First-principles data

Within HSE06 on r2SCAN geometries, an O atom (bonded to 4 In; 3.11 Å from the defect) at interstitial H (charge -1; as H on metal; nearest metals In at 1.9 Å, In at 2.0 Å, In at 2.8 Å, In at 3.0 Å and In at 3.3 Å) in amorphous In2O3 (remark: such values missed their lab check; a learned potential made the glass; usually not the lowest form at this charge) is found to have a NQCC C_Q for ¹⁷O of -2.27 MHz.
An O atom (bonded to 1 Ga and 2 Zn; 3.57 Å from the defect) at interstitial H (charge +1; as a hydroxyl; nearest metals Zn at 2.4 Å, Ga at 2.4 Å, Zn at 2.4 Å, Ga at 2.6 Å and Zn at 3.0 Å) in a-Ga-Zn-O (cation ratio Ga:Zn = 1:1) was studied in HSE06 on r2SCAN geometries (remark: such values missed their lab check; a learned potential made the glass), where its NQCC C_Q for ¹⁷O equals 5.41 MHz.
Within r2SCAN with semicore states, an O atom (bonded to 2 Ga and 1 Zn at 1.83 to 1.99 Å) in amorphous In-Ga-Zn oxide (In:Ga:Zn = 1:4:1) (defect-free, quenched sample 3) (remark: such values missed their lab check; a learned potential made the glass) is found to have a NQCC C_Q for ¹⁷O of 5.83 MHz.
Within r2SCAN meta-GGA, an O atom (bonded to 1 In, 1 Ga and 1 Zn; 1.94 Å from the defect) at interstitial H (charge +1; as a hydroxyl; nearest metals Ga at 2.5 Å, In at 2.6 Å, In at 2.6 Å, In at 2.8 Å and Zn at 3.2 Å) in amorphous In-Ga-Zn oxide (In:Ga:Zn = 2:3:1) (remark: such values missed their lab check; a learned potential made the glass; includes a lasting rearrangement of the glass) is found to have a NQCC C_Q for ¹⁷O of -5.15 MHz and an asymmetry parameter of the nuclear quadrupole interaction of 0.36.
An O atom (bonded to 4 In at 2.08 to 2.19 Å) in amorphous In-Zn oxide (In:Zn = 2:1) (defect-free, quenched sample 8) was studied in r2SCAN with semicore states (remark: such values missed their lab check; a learned potential made the glass), where its NQCC C_Q for ¹⁷O equals -2.34 MHz.
An O atom (bonded to 2 In and 2 Zn; 2.83 Å from the defect) at interstitial H (charge -1; as a hydroxyl; nearest metals In at 2.5 Å, In at 2.6 Å, In at 2.8 Å, In at 2.9 Å and In at 3.3 Å) in a-In-Zn-O (cation ratio In:Zn = 1:2) was studied in r2SCAN meta-GGA (remark: such values missed their lab check; a learned potential made the glass; metals trap two of the electrons, and in HSE06 such forms are almost never as stable as charge +1; includes a lasting rearrangement of the glass), where its NQCC C_Q for ¹⁷O equals -0.96 MHz and its asymmetry parameter of the nuclear quadrupole interaction equals 0.42.
An O atom (bonded to 2 In and 2 Zn; 3.60 Å from the defect) at interstitial H (charge +1; as a hydroxyl; nearest metals Zn at 2.4 Å, Ga at 2.4 Å, In at 2.4 Å, Zn at 2.6 Å and In at 2.7 Å) in amorphous In-Ga-Zn oxide (In:Ga:Zn = 2:1:3) was studied in r2SCAN meta-GGA (remark: such values missed their lab check; a learned potential made the glass; includes a lasting rearrangement of the glass; the sign means little, as η is near 1), where its NQCC C_Q for ¹⁷O equals -1.70 MHz and its asymmetry parameter of the nuclear quadrupole interaction equals 0.99.
Within LAK on r2SCAN geometries, an O atom (bonded to 3 In; 3.39 Å from the defect) at interstitial H (charge -1; as a hydroxyl; nearest metals Ga at 2.3 Å, Ga at 2.6 Å, In at 2.6 Å, Ga at 2.7 Å and In at 2.7 Å) in amorphous In-Ga oxide (In:Ga = 1:1) (remark: such values missed their lab check; a learned potential made the glass; metals trap two of the electrons, and in HSE06 such forms are almost never as stable as charge +1; includes a lasting rearrangement of the glass) is found to have a NQCC C_Q for ¹⁷O of 4.43 MHz.
Within LAK on r2SCAN geometries, an O atom (bonded to 2 In and 1 Zn; 3.99 Å from the defect) at an O vacancy holding one H (charge -1; as H on metal; the missing O was bonded to 1 In, 1 Ga and 1 Zn; nearest metals Ga at 1.5 Å, Zn at 1.9 Å, In at 2.0 Å, Zn at 3.4 Å and Zn at 3.7 Å) in non-crystalline In–Ga–Zn oxide with [In]:[Ga]:[Zn] = 2:1:2 (remark: such values missed their lab check; a learned potential made the glass; it may ionize in a larger cell; metals trap two of the electrons, and in HSE06 such forms are almost never as stable as charge +1) is found to have a NQCC C_Q for ¹⁷O of 4.50 MHz.
An O atom (bonded to 3 Ga; 2.77 Å from the defect) at an O vacancy holding one H (charge -1; as H on metal; the missing O was bonded to 3 Ga; nearest metals Ga at 1.5 Å, Ga at 1.7 Å, Ga at 2.1 Å, Zn at 3.6 Å and Ga at 3.6 Å) in a-Ga-Zn-O (cation ratio Ga:Zn = 2:1) was studied in HSE06 on r2SCAN geometries (remark: such values missed their lab check; a learned potential made the glass; metals trap two of the electrons), where its NQCC C_Q for ¹⁷O equals 7.05 MHz.
Within LAK on r2SCAN geometries, an O atom (bonded to 3 Ga; 2.60 Å from the defect) at an O vacancy holding two H (charge 0; as two H on metals; the missing O was bonded to 3 Ga; nearest metals Ga at 1.9 Å, Ga at 2.2 Å, Ga at 2.6 Å, Ga at 2.7 Å and Ga at 2.9 Å) in am-Ga₂O₃ (remark: such values missed their lab check; a learned potential made the glass) is found to have a NQCC C_Q for ¹⁷O of 5.65 MHz.
Within LAK on r2SCAN geometries, an O atom (bonded to 1 In, 1 Ga and 1 Zn; 2.80 Å from the defect) at an O vacancy holding two H (charge +2; as one H on metal and a hydroxyl; the missing O was bonded to 4 In; nearest metals In at 2.1 Å, In at 2.3 Å, In at 2.5 Å, In at 2.6 Å and Ga at 3.3 Å) in amorphous In-Ga-Zn oxide (In:Ga:Zn = 4:1:1) (remark: such values missed their lab check; a learned potential made the glass) is found to have a NQCC C_Q for ¹⁷O of 4.30 MHz.
An O atom (bonded to 1 Ga and 2 Zn; 3.72 Å from the defect) at interstitial H (charge -1; as H on metal; nearest metals Ga at 1.6 Å, Zn at 2.9 Å, Zn at 3.1 Å, Ga at 3.2 Å and Zn at 3.4 Å) in a-Ga-Zn-O (cation ratio Ga:Zn = 1:2) was studied in r2SCAN meta-GGA (remark: such values missed their lab check; a learned potential made the glass; usually not the lowest form at this charge; the sign means little, as η is near 1), where its NQCC C_Q for ¹⁷O equals 5.09 MHz and its asymmetry parameter of the nuclear quadrupole interaction equals 0.92.
Within HSE06 on r2SCAN geometries, an O atom (bonded to 1 In, 1 Ga and 1 Zn; 3.01 Å from the defect) at an O vacancy with one H 3.1 Å away (charge -1; as H on metal; the missing O was bonded to 2 Ga and 1 Zn; the metals nearest to the vacant site are In at 1.8 Å, Zn at 2.1 Å, Ga at 2.7 Å, In at 3.0 Å and Ga at 3.1 Å) in non-crystalline In–Ga–Zn oxide with [In]:[Ga]:[Zn] = 1:1:2 (remark: such values missed their lab check; a learned potential made the glass; it may ionize in a larger cell; metals trap two of the electrons, and in HSE06 such forms are almost never as stable as charge +1) is found to have a NQCC C_Q for ¹⁷O of 4.32 MHz.
Within r2SCAN meta-GGA, an O atom (bonded to 3 Ga; 2.63 Å from the defect) at an O vacancy holding one H (charge -1; as H on metal; the missing O was bonded to 1 In and 2 Ga; nearest metals Ga at 1.8 Å, In at 2.1 Å, Ga at 2.1 Å, Ga at 3.4 Å and Ga at 3.6 Å) in a-In-Ga-O (cation ratio In:Ga = 1:5) (remark: such values missed their lab check; a learned potential made the glass; metals trap two of the electrons, and in HSE06 such forms are almost never as stable as charge +1) is found to have a NQCC C_Q for ¹⁷O of 4.42 MHz and an asymmetry parameter of the nuclear quadrupole interaction of 0.03.
An O atom (neighbours Ga at 1.86 Å (which has 4 O), In at 2.11 Å (5 O), In at 2.11 Å (6 O); 2.78 Å from the defect) at an O vacancy (charge +2; the missing O was bonded to 3 In and 1 Ga; nearest metals In at 2.4 Å, Ga at 2.5 Å, In at 2.5 Å, In at 2.6 Å and Ga at 3.3 Å) in a-In-Ga-O (cation ratio In:Ga = 2:1) was studied in r2SCAN meta-GGA (remark: such values missed their lab check; a learned potential made the glass; includes a lasting rearrangement of the glass), where its NQCC C_Q for ¹⁷O equals 5.08 MHz and its asymmetry parameter of the nuclear quadrupole interaction equals 0.65.